WSiC2 (P-4m2); MACE-MPA-0 (machine-learned potential); C$_{44}$: 74.28 GPa; isotropic Poisson ratio (VRH): 0.343; polycrystalline P-wave velocity: 5.872 km s⁻¹; polycrystalline transverse sound velocity: 2.869 km s⁻¹; θ$_D$ from elastic constants: 423.9 K
TiRh$_3$ (Pm$\bar{3}$m, No. 221); GGA-PBEsol; crystallographic density D$_x$: 10.79 g/cc; mean distance to the closest neighbouring atom: 2.687 Å; lattice parameter a: 3.800 Å; average Ti-site bond length (12 nearest neighbors): 2.687 Å [expt.: density 10.51 g/cm³, a = 3.821 Å (AuCu3 type)]